Calculated properties

We ran HISS on amorphous indium zinc oxide (5:1 In:Zn) with one O replaced by N (O site originally coordinated by two Zn at 1.86 and 1.98 Å and one In at 2.04 Å) (remark: a learned potential made the glass; not checked against measurements, and a related check on crystals missed; one site in one model) and found that its reaction energy of filling the O vacancy (negative if favourable) (from ½N2, charge 0 when empty and -1 when filled, Fermi level at the conduction band minimum) is 2.28 eV and its reaction energy of filling the O vacancy (negative if favourable) (from ½N2, charge +2 when empty and -1 when filled, Fermi level at the conduction band minimum) is 1.08 eV.
We ran HSE06 on amorphous gallium zinc oxide (1:1 Ga:Zn) with one O replaced by F (oxygen position formerly bound to one gallium (1.89 Å) and three zinc atoms (1.94, 1.97, 2.05 Å)) (remark: a learned potential made the glass; not checked against measurements; one site in one model; includes a lasting rearrangement of the glass) and found that its reaction energy of filling the O vacancy (negative if favourable) (from ½F2, charge 0 when empty and +1 when filled, Fermi level at the conduction band minimum) is -3.57 eV and its reaction energy of filling the O vacancy (negative if favourable) (from ½F2, charge +2 when empty and +1 when filled, Fermi level at the conduction band minimum) is -5.43 eV.